Calculated properties

At the AM05 level, 2H-Si shows a median energy of optical transitions of 3.748 eV and an energy per atom referenced to the P43212 structure of -114.5 meV per atom. According to HLE17, Pt3O8 (R-3) has a DOS near E_F (about ±0.4 eV) of 0.672 states/eV per atom. According to TASK, CsRbAgAs (P2_1/m) has a calculated minimum direct band gap of 2.035 eV. At the vdW-DF-cx level, WSn2S5Se (Cm) shows a DOS near E_F (about ±0.2 eV) of 0.237 states/eV per atom. At the TM level, SrTl2P2 (P6_3/mmc) shows an E_f of -0.33 eV/atom. At the LDA level, NbV2S2Se4 (P3m1) (ferromagnetic order) shows a DOS near E_F (about ±0.4 eV) of 0.636 states/eV per atom, a spin polarization ratio near the Fermi energy of -3.75 % and a highest spin moment of any atom of 0.734 Bohr magnetons. At the r2SCAN+rVV10 level, WReTe4 (Pmmn) shows a DOS near E_F (about ±0.4 eV) of 0.320 states/eV per atom. According to r2SCAN, Y2ZnIn (Imm2) has a density ρ of 5.998 g/cc, a ⟨d_NN⟩ of 2.953 angstrom, a unit-cell parameter a of 3.704 angstrom, a b lattice parameter of 4.979 angstrom, a lattice parameter c of 10.75 angstrom and a min. NN distance for In of 2.768 angstrom.